AM05 predicts that MgYAu2Hg2 (P-3m1) (at the lattice parameters of MgYAu2Zn2) has a mean density of states in a window of roughly ±0.2 eV centred on EF of 0.423 states/eV per atom.

PBEsol predicts that Pt5Zn (P4/mmm) has a mean density of states in a window of roughly ±0.2 eV centred on EF of 1.249 states/eV per atom, a polycrystalline shear modulus in the Voigt-Reuss-Hill approximation of 68.28 GPa, a Hill Young's modulus EH of 188.2 GPa, an elastic tensor component C11 of 403.4 GPa, an elastic tensor component C12 of 160.2 GPa and an elastic tensor component C13 of 218.3 GPa.

PBEsol predicts that InGa5BN7 (R3m) (remark: doubtful: the cell is unstable against strain in DFT) has an elastic tensor component C11 of 43.52 GPa, an elastic tensor component C12 of 391.0 GPa, an elastic tensor component C13 of 98.02 GPa, an elastic tensor component C33 of 430.6 GPa and an elastic tensor component C44 of 66.81 GPa.

HISS+SOC predicts that YScSe2 (P4/mmm) has a calculated band gap Eg of 0.00 eV.

r2SCAN gives VPtGa (F-43m) an E_f of -0.55 eV per atom.

HISS predicts that RhIrCu6 (P4/mmm) has a calculated band gap Eg of 0.00 eV.

r2SCAN predicts that AgZn3InS5 (P1) (at 1 GPa) has a wavenumber of the lowest-lying optical phonon at the Brillouin zone centre (negative if imaginary) of 44.04 1/cm, a mean high-frequency relative permittivity of 5.786 and a directionally averaged long-wavelength refractive index of 2.405. In experiments on AgZn3InS5 (phase not stated) at ambient pressure, the refractive index is 2.46 (at 532 nm, in the basal plane, 298 K).

HSE06 predicts that Ti2Ag (I4/mmm) (+2% axial strain along [100] at fixed cross-section) has a wavenumber of the lowest-lying optical phonon at the Brillouin zone centre (negative if imaginary) of 124.9 1/cm.